Q: What does HSE06 hybrid DFT give for a (11-20) film of BaAuGe (about 9 Å thick (on the ordered crystal's own axes), with Ca for the outermost Ba)?
A: The computed band gap Eg is 0.0 eV.

Task: estimate the HISS result for Ba₆Mg₅Ag [Cmmm, no. 65].
Answer: computed band gap Eg 0.0 eV

Q: What does HISS give for a (110)-cut slab of Ag₃CuAl₂ (thickness t ≈ 9 Å (ordered-cell indices), Au substitution at the outermost Ag sites)?
A: The computed band gap Eg is 0.0 eV.

Q: What does HISS give for a two-dimensional (2D) nanosheet of Mo₂SeTe₃ [Cm, no. 8] (thickness of 3 layers)?
A: The computed band gap Eg is 1.0 eV.

Task: estimate the HSE03+SOC result for TiIrPt(101̄0) surface [P6₃/mmc, no. 194] (thickness t = 11.3 Å).
Answer: computed band gap Eg 0.0 eV

Task: estimate the HISS result for Ni₃AgSn₂Bi(010) surface [Cm, no. 8] (thickness t = 8.3 Å).
Answer: computed band gap Eg 0.0 eV

Task: estimate the HISS result for the (100) surface of CaInO2Cl [C2/m] (5.4 Å film).
Answer: computed band gap Eg 3.5 eV

Q: What does r2SCAN meta-GGA give for a (100) film of Au3InGaSb (about 8 Å thick (on the ordered crystal's own axes), with Al for the outermost In)?
A: The computed band gap Eg is 0.0 eV.